First-principles data

According to MACE-MPA-0 (machine-learned potential), orthorhombic IrNi$_6$Pd$_5$ [Pmm2] (remark: without LO-TO splitting) has a maximum zone-center phonon frequency (no LO-TO splitting) of 245 cm^-1.

According to PET-OMAD-S (machine-learned potential), tetragonal Al$_5$IrNi$_3$Ru [P4mm] (ε$_{biax}$ = +2% in the (001) plane) has a strain energy of 8.183 meV atom⁻¹ and a direction-averaged in-plane stress σ$_{ip}$ (positive for tension) of 5.382 GPa.

According to PET-OMat-S (machine-learned potential), rhombohedral Co$_2$MgRhSc$_4$ [R-3m] has an E$_{form}$ of -0.4 eV atom⁻¹.

At the DFT (PBEsol) level, tetragonal AgGdSe$_2$ [I4$_1$md] shows a total magnetic moment per atom of 1.8 μB/atom.